tetragonal Cu$_{8}$Si (I4/mmm) | r2SCAN | width of hyperbolic range 0.00 eV
tetragonal IrCo$_{4}$ (I4/m) | r2SCAN | width of hyperbolic range 0.00 eV
monoclinic Pd$_{5}$Se$_{2}$ (C2/c) | r2SCAN | width of hyperbolic range 0.00 eV
orthorhombic Ir$_{5}$V (Cmmm) | r2SCAN | width of hyperbolic range 0.00 eV
tetragonal Pt$_{2}$YGe$_{2}$ (P4/nmm) | r2SCAN | width of hyperbolic range 0.00 eV